| crystal | symmetry | system | theory | remark | result |
|---|---|---|---|---|---|
| zinc blende gallium arsenide | F-43m | rhenium replacing gallium (Re_Ga), charge 0, atom: Ga with 4 As at 2.45 to 2.48 Å, 4.0 Å from the defect | r2SCAN ΔSCF | such values missed their lab check, which had only other elements; one k-point can split like atoms by about 0.3 eV | binding-energy shift of the Ga 2p photoemission peak from its position in the defect-free material -0.12 eV; initial-state contribution to the Ga 2p core-level shift relative to the perfect crystal -0.05 eV; final-state contribution to the Ga 2p core-level shift relative to the perfect crystal -0.07 eV |
| Ga2O3 in the amorphous phase | - | Ga atom (with a share of the trapped electrons; neighbours O at 1.89, 1.90 and 1.90 Å; nearest metal Ga at 2.44 Å; 3.6 Å from the defect) at interstitial H (charge -1; as a hydroxyl; nearest metals Ga at 2.4 Å, Ga at 2.5 Å, Ga at 2.6 Å, Ga at 2.6 Å and Ga at 2.9 Å) | r2SCAN ΔSCF | not checked against measurements; a learned potential made the glass; metals trap two of the electrons; includes a lasting rearrangement of the glass; without the cell's charged background, about 0.2 eV higher per unit of positive charge | Ga 2p core-level binding energy shift relative to the Ga average in the defect-free film -0.06 eV |